{"compound": "rhombohedral Sr6ScAl(BO3)6", "space_group": "R-3, No. 148", "method": "r2SCAN meta-GGA", "rms displacement at 298 K (Sr, c) [Å]": 0.080, "rms displacement at 298 K (Sr, perpendicular to c) [Å]": 0.080, "rms displacement at 298 K (Sc, c) [Å]": 0.064, "rms displacement at 298 K (Sc, perpendicular to c) [Å]": 0.070, "rms displacement at 298 K (Al, c) [Å]": 0.062, "rms displacement at 298 K (Al, perpendicular to c) [Å]": 0.068}
{"compound": "tetragonal Ra2ScO3F", "space_group": "I4mm, No. 107", "method": "r2SCAN meta-GGA", "rms displacement at 298 K (Ra, c) [Å]": 0.081, "rms displacement at 298 K (Ra, perpendicular to c) [Å]": 0.086, "rms displacement at 298 K (Sc, c) [Å]": 0.085, "rms displacement at 298 K (Sc, perpendicular to c) [Å]": 0.068, "rms displacement at 298 K (O, c) [Å]": 0.103, "rms displacement at 298 K (O, perpendicular to c) [Å]": 0.094}
{"compound": "monoclinic Cr3Se3S", "space_group": "Cm, No. 8", "method": "r2SCAN meta-GGA", "rms displacement at 298 K (S, a) [Å]": 0.082, "rms displacement at 298 K (S, b) [Å]": 0.084, "rms displacement at 298 K (S, c) [Å]": 0.082}
{"compound": "orthorhombic Mg4Te3S", "space_group": "Pmn21, No. 31", "method": "r2SCAN+rVV10", "rms displacement at 298 K (S, a) [Å]": 0.117, "rms displacement at 298 K (S, b) [Å]": 0.118, "rms displacement at 298 K (S, c) [Å]": 0.119}
{"compound": "monoclinic Cs2Mo3O10", "space_group": "C2/c, No. 15", "method": "r2SCAN meta-GGA", "rms displacement at 298 K (Cs, a) [Å]": 0.173, "rms displacement at 298 K (Cs, b) [Å]": 0.193, "rms displacement at 298 K (Cs, c) [Å]": 0.154, "rms displacement at 298 K (Mo, a) [Å]": 0.129, "rms displacement at 298 K (Mo, b) [Å]": 0.164, "rms displacement at 298 K (Mo, c) [Å]": 0.125}
{"compound": "tetragonal CdSiP2 (cadmium silicon phosphide)", "space_group": "I-42d, No. 122", "method": "r2SCAN meta-GGA", "rms displacement at 298 K (Cd, c) [Å]": 0.114, "rms displacement at 298 K (Cd, perpendicular to c) [Å]": 0.105, "rms displacement at 298 K (Si, c) [Å]": 0.081, "rms displacement at 298 K (Si, perpendicular to c) [Å]": 0.081, "rms displacement at 298 K (P, c) [Å]": 0.090, "rms displacement at 298 K (P, perpendicular to c) [Å]": 0.084}
{"compound": "monoclinic Mg5CdO6", "space_group": "C2/m, No. 12", "method": "r2SCAN meta-GGA", "rms displacement at 298 K (O, a) [Å]": 0.068, "rms displacement at 298 K (O, b) [Å]": 0.068, "rms displacement at 298 K (O, c) [Å]": 0.068}
{"compound": "rhombohedral MgGe(BO3)2", "space_group": "R-3, No. 148", "method": "r2SCAN meta-GGA", "rms displacement at 298 K (O, c) [Å]": 0.074, "rms displacement at 298 K (O, perpendicular to c) [Å]": 0.060}